{"compound": "high-temperature BaGeO3", "method": "DD-r2SCANH with spin-orbit coupling", "computed band gap [eV]": 7.23}
{"compound": "ordered Ba0.5Sr0.5O", "space_group": "R-3m", "method": "G0W0 from r2SCAN, before the exciton", "one-shot GW bandgap before subtracting the exciton binding energy [eV]": 4.63}